DFT results

Compound	Symmetry	System	Functional	Remark	Result
gaseous Si(NH3)⁺	-	doublet, cation of: amminesilicon	ωB97X-D3(BJ)	-	Si partial atomic charge (Hirshfeld) 0.51 e; Hirshfeld charge on the NH3 ligand 0.49 e; unpaired spin population on silicon from Hirshfeld analysis 0.93; Hirshfeld spin population on the NH3 ligand 0.07
amorphous SiO2 with 4.1 OH per nm²	-	Mo(CO)6 adsorbed on a full inhibitor layer of 1,3-dimethylimidazol-2-ylidene (bound by IMe + H* → C5H9N2*; 0.7 per nm²), 1.45 nm² cell	optB88-vdW//r2SCAN+rVV10	not checked against measurements; one patch of a glass that a learned potential made; the slab has a lower form	energy of molecular adsorption, with negative values meaning bound -0.74 eV
clean W(110) surface	-	surface W atom (bonded to 10 W, and to Cl of the adsorbate; level with the adsorbate-free surface's top heavy atom; one of 6 alike) beside reacted Cl2 (split into 2 × Cl (on W)), adsorbed at an areal density of 0.88/nm²	r2SCAN ΔSCF on r2SCAN+rVV10 geometries	its lab check passed, but had no case like this; other products may be lower	W 4f7/2 BE (vs. EF, one-point calibration to experiment) 31.26 eV; ΔBE(W 4f7/2) vs. the substrate peak -0.13 eV; initial-state part of BE(W 4f7/2) − BE(substrate W 4f7/2) 0.06 eV; core-hole screening contribution to the W 4f7/2 BE shift relative to the substrate signal -0.19 eV
gaseous ZrFCl2	-	name: dichlorofluorozirconium	binary-encounter-Bethe (BEB) theory on Hartree-Fock orbitals with an ωB97M-V threshold	not checked against measurements; Hartree-Fock's electronic state may differ from DFT's	Maxwellian electron-impact ionization rate coefficient at Te = 2 eV 3e-16 m³/s; Maxwellian electron-impact ionization rate coefficient at Te = 3 eV 2.2e-15 m³/s; Maxwellian electron-impact ionization rate coefficient at Te = 5 eV 1.4e-14 m³/s; Maxwellian electron-impact ionization rate coefficient at Te = 10 eV 7.4e-14 m³/s
amorphous InGaZnO4 of low density (4.75 g/cm³)	-	O atom (bonded to 2 In and 1 Ga at 1.91 to 2.12 Å), defect-free, quenched sample 8	HSE06 on r2SCAN geometries	such values missed their lab check; a learned potential made the glass	¹⁷O quadrupole coupling constant (C_Q) 6.15 MHz
Cu(hfac)(vtms) adsorbed on Cu(111)	-	hfac: hexafluoroacetylacetonate, vtms: vinyltrimethylsilane, SiC5H12	rev-vdW-DF2	-	longest carbon-fluorine bond length in the adsorbate 1.36 Å
clean (100) surface of TiN	-	reaction Ru(tmm)(CO)3 → Ru(tmm)(CO)2* + CO* (Ru(tmm)(CO)3 = tricarbonyl(trimethylenemethane)ruthenium) at a full inhibitor layer of butylphosphonic acid (bound by BuPO3H2 → PC4H10O3* + ½ H2; 5.6 per nm²), surface cell area 1.78 nm², p = 10 Pa	transition-state theory on rev-vdW-DF2//r2SCAN+rVV10	not checked against measurements; a surface atom is drawn up, over an unknown barrier; from a constrained structure, not a true saddle; its electronic state is in doubt; with estimated vibrations	log10 of the rate constant from the adsorbed state in s⁻¹ at 250 °C -93.3
m-O2Zr	-	iron atom occupying a zirconium lattice site, charge +2, spin 3, about C1 symmetry, nucleus: O with 1 Fe at 1.94 Å and 3 Zr at 2.26 to 2.73 Å, 1.94 Å from the atom with the most spin	HSE06	-	oxygen-17 hyperfine interaction tensor eigenvalue closest to zero -1.47 MHz; ¹⁷O HFC principal value Aii (second largest in magnitude) -5.69 MHz; principal component of A(¹⁷O) with the largest absolute value -13.5 MHz; core-polarisation term of the isotropic ¹⁷O HFCC 3.42 MHz
gaseous Ru(dmae)	-	name: (2-dimethylaminoethoxo)ruthenium	r2SCAN-D4//ωB97X-D3(BJ)	not checked against measurements; a ground state's spin is unsure	vertical ionization energy 5.67 eV; first adiabatic ionization energy 5.61 eV; EA (adiabatic) 0.61 eV
LuNiGe3	Cmmm	r2SCAN structure, axes c < a < b	HSE06	-	ballistic conductance per unit area across the (111) plane 0.407 ×10¹⁵ S/m²
CoSiTa	Pnma	r2SCAN cell and atomic positions, with c > a > b	LAK	-	average carrier speed at the Fermi level 2.56 ×10⁵ m/s
2H-MoS2	P6_3/mmc	palladium atom occupying a molybdenum lattice site	DD-RSH-CAM	a less sure level; a lower state may be missing	PL band width W(300 K) for electron capture by the 0 state 0.21 eV
N2/Mo(110) adsorption system	-	-	detailed balance with unit sticking on rev-vdW-DF2	this method missed its lab check on binding energies	common logarithm of the desorption rate coefficient k_des in s⁻¹ at 200 °C -0.6; common logarithm of the desorption rate coefficient k_des in s⁻¹ at 300 °C 2.4; common logarithm of the desorption rate coefficient k_des in s⁻¹ at 400 °C 4.4
reaction cyclo[CH(SiCl)CHCHCHCH]* → cyclo[CH(Si)CHCHCHCH]* + Cl* on Si-terminated TiSi(210) (axes b < c < a)	-	-	harmonic transition-state theory on RPBE//rev-vdW-DF2	-	log10(kf/s⁻¹) at 200 °C 11.2; log10(kf/s⁻¹) at 300 °C 11.5; log10(kf/s⁻¹) at 400 °C 11.7; lg(k_rev/s⁻¹) at 300 °C, site-normalised, unit coverages 11.9
INT2 for Y–O cleavage by HCl in the Y2O3 cluster model YCl2(H2O)-OY(OH)2(H2O) in aqueous solution	-	3 further explicit waters, etchant at 1 mol/L, its parts already together, a path on which the metal first binds the new group; at this point: with the bond whole and a new group other than water on the metal	B3LYP-D4/C-PCM	-	Y-O bond distance (bond to the leaving group) 2.496 Å
single gas-phase pair of neutral F and W atoms	-	ΔE = E_pair − ΣE_atom, lowest electronic state identified	scalar-relativistic CCSD(T)	not checked against measurements; lacks spin-orbit coupling, which matters here	two-body interaction energy at 0.8 Å separation 162.9 eV; two-body interaction energy at 0.9 Å separation 94.51 eV; two-body interaction energy at 1 Å separation 54.73 eV; two-body interaction energy at 1.1 Å separation 30.76 eV; two-body interaction energy at 1.2 Å separation 15.95 eV; two-body interaction energy at 1.3 Å separation 6.840 eV